| crystal | space group | theory | result |
|---|---|---|---|
| Nb2MoTe6 | C2/m | r2SCAN+rVV10 | n(Nb 4d) per atom summed over filled states 4.3; centre of gravity of the occupied Nb 4d states with respect to the Fermi energy -2.54 eV; n(Mo 4d) per atom summed over filled states 5.4; centre of gravity of the occupied Mo 4d states with respect to the Fermi energy -2.28 eV; n(Te 5s) per atom summed over filled states 1.8; centre of gravity of the occupied Te 5s states with respect to the Fermi energy -11.36 eV |
| SnMnCs2Br6 | Fm-3m | r2SCAN+U+rVV10 | average net Bader charge per Cs atom 0.87 e; average net Bader charge per Mn atom 1.35 e; average net Bader charge per Sn atom 1.22 e; average net Bader charge per Br atom -0.72 e |
| AlPdMg | Pbcm | DFT (r2SCAN) | shortest Pd–Al distance 2.52 angstrom; shortest Mg–Pd distance 2.78 angstrom |
| C8H8CuN14O4 | P21/c | hybrid DFT (HSE06) | maximum absolute local magnetic moment on Cu (atomic-sphere integration) 0.74 μB |